HSE06 run on In2GaAs2Sb [P-3m1], +3.38% shear strain between [0001] and [1-100] finished: density of states within about 0.2 eV of the Fermi level = 0.435 states/eV per atom
rVV10 run on Pt₃TeS₅ [Cm], +3% uniaxial strain along [010], other dimensions held finished: density of states within about 0.2 eV of the Fermi level = 0.134 states/eV per atom, energy relative to the unstrained cell = 9.556 meV/atom, uniaxial stress, positive in tension = 4.824 GPa
PBEsol run on Ca4Pt2FeNiN2 [I4/mmm], +0.8% biaxial strain in the (001) plane finished: density of states within about 0.2 eV of the Fermi level = 0.372 states/eV per atom, spin polarisation near the Fermi level = -12.86 %, largest spin moment on one atom = 1.266 μB, energy relative to the unstrained cell = 1.165 meV/atom, mean in-plane stress, positive in tension = 1.355 GPa
r2SCAN+D3(BJ) run on GeSnS₂Te₂ [P3m1], on the lattice of TiSnS2Te2 finished: density of states within about 0.2 eV of the Fermi level = 0.363 states/eV per atom
PBEsol run on Sc₂ZrS₄ [Cmmm] finished: density of states within about 0.2 eV of the Fermi level = 0.441 states/eV per atom, shear modulus (Hill average) = 54.34 GPa, Young's modulus (Hill average) = 133.4 GPa, Poisson's ratio (Hill average) = 0.228, longitudinal speed of sound in a polycrystal = 6.318 km/s, transverse speed of sound in a polycrystal = 3.752 km/s
PBEsol run on Cu2Al3 [P-3m1], +3.6% shear strain between [11-20] and [0001] finished: density of states within about 0.2 eV of the Fermi level = 0.260 states/eV per atom, energy relative to the unstrained cell = 3.166 meV/atom, shear stress = 1.769 GPa
AM05+SOC run on Pt6AuSb [Fm-3m] finished: density of states within about 0.2 eV of the Fermi level = 0.862 states/eV per atom
PBEsol run on NiIn₂ [Fm3̄m] finished: density of states within about 0.2 eV of the Fermi level = 0.439 states/eV per atom, mean Fermi velocity = 9.744 10⁵ m/s, shear modulus (Hill average) = 40.41 GPa, Young's modulus (Hill average) = 106.0 GPa, elastic constant C11 = 154.2 GPa, elastic constant C12 = 63.15 GPa